[r²SCAN] BaNiO₂ in P3₁21, up-up-down spin configuration (remark: doubtful): total energy relative to the ferromagnetically initialised calculation = 231.1 meV per Ni atom